DFT results

RbMnICl2 in P2_1/m by r2SCAN+U+rVV10 → size of the spin moment per manganese atom with spin-orbit interaction included 4.32 Bohr magnetons
Hf3Ag2 in I4/mmm by r²SCAN → enthalpy of formation -0.03 eV atom⁻¹
Y6As2Te3Se in C2/m by r2SCAN+rVV10 → interband imaginary permittivity ε″ at 3 eV 4.9, interband imaginary permittivity ε″ at 5 eV 9.4
LaGaSi in Pmma by r²SCAN → plasma energy ħω_p 2.97 eV, rms Fermi velocity ⟨v_F²⟩^(1/2) 5.71 ×10⁵ m/s, bulk resistivity × electron mean free path 34.1 ×10⁻¹⁶ Ω m², lowest plasma frequency ωp 2.10 eV, Drude plasma energy (maximum over directions) 3.70 eV, ρ × λ (best axis) 23.4 ×10⁻¹⁶ Ω m²
ScHfZr2 in R3m by r²SCAN → volume-normalised absorption cross-section of a small spherical particle in water over 400–700 nm 16 μm²/μm³, volume-normalised absorption cross-section of a small spherical particle in water over 700–1350 nm 4.9 μm²/μm³
CsSrAsCl6 in P312 by r2SCAN+rVV10 → DOS effective mass md* of the conduction band 2.7 m_e, effective density of states in the conduction band at 300 K 1.1e+20 per cm³, E_CB2 − E_CB1 0.19 eV, effective mass of a hole (m*h) 15 m_e, density of states effective mass of holes 14 m_e, VB effective density of states at 300 K 1.3e+21 per cm³
Ba3Au4Zn2Al2 in P-3m1 by r²SCAN → enthalpy of formation -0.55 eV atom⁻¹
MgHg3Te4 in Pmn21 by r2SCAN+rVV10 → CBM effective mass 0.06 m_e
Y2CuAgGa2 in P3m1 by r²SCAN → mean Bader basin volume V_Bader of Y 16.0 Å^3, mean Bader basin volume V_Bader of Cu 20.1 Å^3, mean Bader basin volume V_Bader of Ag 24.3 Å^3, mean Bader basin volume V_Bader of Ga 22.3 Å^3
Ca2AuIn7 in P-4m2 by r²SCAN → atomic volume 26.7 Å³ per atom
Ce4PuS10 in I4/m by HSE06 → calculated direct band gap 1.55 eV
PdAuIn2 in P-3m1 by r²SCAN → interband imaginary permittivity ε″ at 0.5 eV 43, interband imaginary permittivity ε″ at 0.75 eV 38, interband imaginary permittivity ε″ at 1 eV 26, interband imaginary permittivity ε″ at 1.25 eV 21, interband imaginary permittivity ε″ at 1.5 eV 15, interband imaginary permittivity ε″ at 2 eV 9.1
C3HAg2N3O3 in C2/c by r²SCAN → r2SCAN gap without SOC 2.74 eV
C19H13ClO in Pc by r2SCAN+rVV10 → carbon 2p occupation number per atom 2.8, band center ε_2p − E_VBM of occupied C states -4.81 eV, hydrogen 1s occupation number per atom 0.7, band center ε_1s − E_VBM of occupied H states -5.85 eV, oxygen 2p occupation number per atom 4.6, band center ε_2p − E_VBM of occupied O states -3.16 eV
La2Zn3Sn6 in Cmcm by r²SCAN → calculated E_gap 0.00 eV
Fr3NbF8 in I-42m by r2SCAN + spin-orbit coupling → VB spin splitting 0.00 meV, spin-orbit-induced spin splitting in the conduction band 0.00 meV
half-Heusler HfRhAs by r²SCAN → splitting of the top two valence bands 0.00 eV
TlAc2InO6 in P2_1/c by r²SCAN → indium 5p occupation number per atom 0.7, band center ε_5p − E_VBM of occupied In states -2.72 eV, actinium 6d occupation number per atom 1.1, band center ε_6d − E_VBM of occupied Ac states -2.30 eV, actinium 5f occupation number per atom 0.4, band center ε_5f − E_VBM of occupied Ac states -2.04 eV
ZrPtGa2 in Cmcm by r²SCAN → reflectance at a wavelength of 450 nm 54 %, reflectance at a wavelength of 550 nm 49 %, reflectance at a wavelength of 633 nm 53 %, reflectance at a wavelength of 650 nm 53 %
GdPdPtIn in P6_3mc by r²SCAN → mean Bader basin volume V_Bader of Gd 17.1 Å^3, mean Bader basin volume V_Bader of Pd 20.9 Å^3, mean Bader basin volume V_Bader of Pt 24.7 Å^3, mean Bader basin volume V_Bader of In 19.3 Å^3
SrTbCuTe3 in Cmcm by r2SCAN+rVV10 → atomic volume 29.4 Å³ per atom
C8H8O4Zn in P-1 by r2SCAN+rVV10 → shear modulus 9.7 GPa, Young's modulus 24.5 GPa, Poisson's coefficient ν 0.27, ρ 1.98 g cm⁻³, modulus of hydrostatic compression 15.7 GPa, Ranganathan–Ostoja-Starzewski anisotropy index 1.9
CaPtGa in P6_3/mmc by r²SCAN → real permittivity ε′ at 633 nm -10, imaginary permittivity ε″ at 633 nm 13
Y2MnSn2 in C2/m by r²SCAN → density of states at the Fermi level 0.30 per eV per atom